DFT results

When an isolated Ta⁰–Ir⁰ atom pair (lowest electronic state found, classical scattering by the repulsive part of the potential, by centre-of-mass energy) is calculated with scalar-relativistic ωB97M-V (remark: not checked against measurements), the transport cross-section σ$_{tr}$ at E = 100 eV is 5.06 Å², the transport cross-section σ$_{tr}$ at E = 300 eV is 3.50 Å², the transport cross-section σ$_{tr}$ at E = 1000 eV is 2.15 Å² and the transport cross-section σ$_{tr}$ at E = 3000 eV is 1.28 Å².

When the reaction OH* + Hhfac → hfac* + H2O (Hhfac = hexafluoroacetylacetone (enol)) on a-HfO$_{2}$ (6.7 OH/nm²) (1.19 nm² cell, gas at 10 Pa) is calculated with transition-state theory on ωB97M-V//r2SCAN+rVV10 (remark: r2SCAN+rVV10 missed its lab check on sticking probabilities; one patch of a glass that a learned potential made; other bonds change too; with estimated vibrations), the log10 of the net turnover frequency in s⁻¹ at 150 °C, neglecting competing reactions is 4.2, the log10 of the net turnover frequency in s⁻¹ at 250 °C, neglecting competing reactions is 4.2, the log10 of the net turnover frequency in s⁻¹ at 350 °C, neglecting competing reactions is 3.2 and the log10 of the net turnover frequency in s⁻¹ at 450 °C, neglecting competing reactions is 2.8.

We ran HSE06 on r2SCAN geometries on a Ga atom (with a share of the trapped electrons; neighbours O at 1.88, 1.96 and 1.99 Å; nearest metal Ga at 2.41 Å; 1.9 Å from the defect) at an O vacancy holding one H (charge -1; as H on metal; the missing O was bonded to 3 Ga; nearest metals Ga at 1.7 Å, Ga at 1.9 Å, Ga at 2.3 Å, Ga at 3.4 Å and Ga at 3.6 Å) in amorphous-phase Ga$_{2}$O$_{3}$ (remark: such values missed their lab check; a learned potential made the glass; metals trap two of the electrons, and in HSE06 such forms are almost never as stable as charge +1; the sign means little, as η is near 1) and found that its ⁷¹Ga quadrupolar coupling constant C_Q is -31.1 MHz and its quadrupolar asymmetry parameter η$_{Q}$ is 0.91.

We ran ωB97M-V//ωB97X-D3(BJ) on gaseous AuF⁺ (cation of: gold monofluoride) and found that its spin multiplicity of the ground state is 2.